Calculated properties

* FePt2Ni (space group Pmmm), -2.4% uniaxial strain along [001]: EAM (force field) volume 13 Å³/atom